Computed values

Within BEEF-vdW, Ni substituting for Au (9-fold site) in Sr3Mg4Au4 (Immm) (1 in 12) is found to have a density of states within about 0.4 eV of the Fermi energy of 0.494 states/eV per atom.

Within SOGGA, a Ba-for-K substitution in KTe₃O₆F (R-3) (1 out of 4) is found to have a substitutional energy of -1.02 eV.

CuC₂N₃ (Cmcm) was studied in HSE06+D3(BJ), where its calculated widest band gap in the vicinity of the Fermi level equals 3.452 eV and its calculated energy gap between occupied and unoccupied states equals 3.452 eV.

RuRh₂Pt₆(010) surface (C2/m) (7.7 Å thick) was studied in HSE06, where its density of states within about 0.2 eV of the Fermi energy equals 0.935 states/eV per atom.

A (110) film of Fe2CuAl3 (about 8 Å thick) was studied in HSE06 (remark: doubtful), where its work function φ equals 4.63 eV.

CsIF(101) surface (I4/mmm) (8.5 Å thick) was studied in HISS, where its calculated E_gap equals 3.36 eV.

Within r²SCAN, a Bi-for-Si substitution in CaIrO3-type MgSiO₃ (with 8.33% bismuth) is found to have an a of 2.742 Å, a length of lattice vector b of 9.211 Å, a lattice constant c of 6.766 Å, a mean distance between the dopant and its 6 nearest neighbours of 2.140 Å and a change in average atomic volume of 5.164 %.

PdNiCuIn₂ (P3m1) was studied in r²SCAN, where its a equals 4.314 Å, its lattice constant c equals 5.232 Å, its crystal density equals 9.027 g/cm3, its nearest-neighbor distance averaged over all atoms equals 2.545 Å and its minimum interatomic distance equals 2.496 Å.

An isolated sheet of ordered HfSe₀.₅Te₁.₅ (Pm) (2-layer-thick film) was studied in r2SCAN+D3(BJ), where its nearest-neighbor distance averaged over all atoms equals 2.775 Å, its geometric thickness (center to center of the outermost atoms) equals 10.27 Å and its average layer-to-layer distance equals 6.711 Å.

Within HSEsol, a neutral native Hf interstitial in Hf₆PdIn₂ (P-62m) (cell size N_atoms = 27) is found to have a density of states within about 0.4 eV of the Fermi energy of 0.635 states/eV per atom.

Within PBEsol, Ba₄Rh₂AgAuN₂ (I4/mmm) is found to have a longitudinal acoustic velocity (polycrystalline average) of 3.759 km s⁻¹, a polycrystalline transverse sound velocity of 2.002 km s⁻¹ and a Debye temperature ΘD from the average sound velocity of 230.4 K.

A Br-for-S substitution (next to 1 Pd and 2 Sn) in PdSnS₄ (C2/m) (1 out of 36) was studied in HSE06+D3(BJ), where its calculated energy gap between occupied and unoccupied states equals 1.032 eV, its total spin magnetic moment of the cell equals 1 Bohr magnetons and its largest local magnetic moment (spin contribution) equals 0.396 Bohr magnetons.

WMn₂Ga(110) surface (P4/mmm) (6.3 Å thick) was studied in HSE06, where its magnetic moment per atom equals 1.46 μB per atom.

Within PBEsol, a Mg-for-Cu substitution in BeCu₂I₄ (I-42m) (1 out of 10) is found to have a total spin magnetic moment of the cell of 0.926 Bohr magnetons and a largest local magnetic moment (spin contribution) of 0.325 Bohr magnetons.

A neutral native Br interstitial in KNaTeBr₆ (P312) (27-site supercell, all Δμ = 0 relative to the elemental phases) was studied in HSE06 (remark: doubtful: it includes the strain energy of another functional's geometry), where its ΔEf equals 0.87 eV.

Within r²SCAN, GdNbO4 (C2/c) is found to have a largest local magnetic moment (spin contribution) of 6.750 Bohr magnetons.